Task: estimate the r²SCAN on HSE06 geometries result for the In–Ta complex (In_Hf–Ta_Hf) in monoclinic HfO2 (charge -1, spin 1/2, about C1 symmetry, nucleus: O with 3 Hf at 2.16 to 2.25 Å and 1 Ta at 2.17 Å, 2.17 Å from the atom with the most spin).
Answer: ¹⁷O quadrupole coupling constant -0.95 MHz and N↑ − N↓ in the atom's Voronoi cell 0.041 electrons

Q: What does r²SCAN on HSE06 geometries give for a Ni substitutional on Zr (Ni_Zr) in monoclinic ZrO2 (charge +1, spin 1/2, about C1 symmetry, nucleus: O with 1 Ni at 1.87 Å and 3 Zr at 2.19 to 2.32 Å, 3.8 Å from the atom with the most spin) (remark: a lower, rearranged state exists)?
A: The ¹⁷O quadrupole coupling constant is -7.06 MHz and the N↑ − N↓ in the atom's Voronoi cell is -0.014 electrons.

Task: estimate the r²SCAN on HSE06 geometries result for Co on Hf's site in HfZrO4 in Pc (polar orthorhombic phase, Hf and Zr in alternate (001) planes, charge -3, spin 1, about C1 symmetry, nucleus: O with 1 Hf at 1.98 Å, 1 Zr at 2.04 Å and 1 Co at 2.09 Å, 2.09 Å from the atom with the most spin).
Answer: ¹⁷O quadrupole coupling constant -1.84 MHz and N↑ − N↓ in the atom's Voronoi cell 0.015 electrons

Task: estimate the DD-PBE0 on HSE06 geometries result for the F–H complex (F_O–H_i) in HfSiO4 in I41/amd (charge +1, spin 1/2, about C1 symmetry, nucleus: O with 1 Si at 1.64 Å and 2 Hf at 2.14 to 2.27 Å, 2.19 Å from the atom with the most spin) (remark: this charge is never the stable one; the sign means little, as η is near 1).
Answer: ¹⁷O quadrupole coupling constant -3.05 MHz

Task: estimate the r²SCAN on HSE06 geometries result for the N–vacancy complex (N_O–V_O) in theta-Al2O3 (charge 0, spin 1/2, on the O site with 3 Al at a mean 1.83 Å and the O site with 4 Al at a mean 1.93 Å, about Cs symmetry, nucleus: O with 4 Al at 1.78 to 1.99 Å, 1.78 Å from the atom with the most spin) (remark: this charge is never the stable one).
Answer: ¹⁷O quadrupole coupling constant -0.99 MHz and N↑ − N↓ in the atom's Voronoi cell 0.021 electrons

Task: estimate the r²SCAN on HSE06 geometries result for the O–O complex (O_i–O_i) in C-type Y2O3 (charge -1, spin 1/2, about C1 symmetry, nucleus: O with 1 O at 1.46 Å and 3 Y at 2.29 to 2.40 Å, part of the defect, 4.46 Å from the atom with the most spin) (remark: this charge is never the stable one).
Answer: ¹⁷O quadrupole coupling constant -18.5 MHz and N↑ − N↓ in the atom's Voronoi cell 0.005 electrons